At the DFT-r2SCAN level, scandium hafnium germanide (ScHfGe4) (C2/m, #12) shows a density of 7.90 g/cm³, an energy above competing phases of -8 meV/atom, a cohesive energy of 4.87 eV/atom and a states at Fermi level of 0.26 per eV per atom.
At the r2SCAN+rVV10 level, ReZn2As3O13 (P-3, #147) shows a density of 5.95 g/cm³, an energy above competing phases of 12 meV/atom and a cohesive energy of 4.58 eV/atom.
According to r2SCAN+rVV10, praseodymium indium arsenide (Pr5InAs4) (Cmcm, #63) has a density of 6.48 g/cm³, an energy above competing phases of 12 meV/atom and a states at Fermi level of 0.23 per eV per atom.
According to DFT-r2SCAN, Y23Ir20 (P-3m1) has a density of 10.81 g/cm³, an energy above competing phases of 28 meV/atom, a cohesive energy of 6.36 eV/atom and a states at Fermi level of 0.26 per eV per atom.
According to DFT-r2SCAN, α-gallium oxide hydroxide (Pnma, #62) has a density of 5.20 g/cm³, an energy above competing phases of -13 meV/atom and a cohesive energy of 4.44 eV/atom. Experimentally, it has a density of 5.23 g/cm³ (orthorhombic, 298 K).
At the r2SCAN+rVV10 level, thallium titanium sulfide (Tl4Ti3S14) (C2/c, #15) shows a density of 4.84 g/cm³, an energy above competing phases of -13 meV/atom and a cohesive energy of 4.01 eV/atom.
According to DFT-r2SCAN, Mg2TiB4 (R-3m) has a density of 3.07 g/cm³, an energy above competing phases of 38 meV/atom, a cohesive energy of 5.21 eV/atom and a states at Fermi level of 0.15 per eV per atom.
At the r2SCAN+rVV10 level, Ag4CuAl2F12 (P-1) shows a density of 5.72 g/cm³, an energy above competing phases of 27 meV/atom and a cohesive energy of 4.26 eV/atom.
At the DFT-r2SCAN level, Bi4Ra4RbCs3Te4O24 (P-42m, #111) shows a density of 8.08 g/cm³, an energy above competing phases of 14 meV/atom and a cohesive energy of 4.12 eV/atom.
At the DFT-r2SCAN level, titanium vanadium molybdenum nitride (TiVMoN3) (P2_1/m, #11) shows a density of 7.08 g/cm³, an energy above competing phases of 92 meV/atom, a cohesive energy of 6.09 eV/atom and a states at Fermi level of 0.29 per eV per atom.
According to DFT-r2SCAN, Ca2Pt (Fm-3m) has a density of 5.48 g/cm³, a cohesive energy of 4.09 eV/atom and a states at Fermi level of 0.221 per eV per atom.
At the DFT-r2SCAN level, barium aluminum silicide (BaAlSi) (P4/nmm, #129) shows a density of 3.52 g/cm³, a cohesive energy of 3.82 eV/atom and a states at Fermi level of 0.376 per eV per atom.
According to DFT-r2SCAN, VBeLi5SiO8 (P-42m, #111) has a density of 2.78 g/cm³, an energy above competing phases of 80 meV/atom and a cohesive energy of 5.35 eV/atom.
According to r2SCAN+rVV10, IrAsSe (Pca2_1, #29) has a density of 10.89 g/cm³, an energy above competing phases of 12 meV/atom and a cohesive energy of 5.07 eV/atom. Experiment gives IrAsSe (pyrite type, Pa-3) a density of 10.97 g/cm³ (298 K, X-ray density).
At the r2SCAN+rVV10 level, barium gold telluride (BaAu2Te2) (Fmmm, #69) shows a density of 8.46 g/cm³, an energy above competing phases of 112 meV/atom and a cohesive energy of 3.70 eV/atom.
At the DFT-r2SCAN level, the Co-Fe-Al compound Co2FeAl (P4/mmm, #123) shows a density of 7.33 g/cm³, an energy above competing phases of 31 meV/atom, a cohesive energy of 4.79 eV/atom and a states at Fermi level of 0.21 per eV per atom.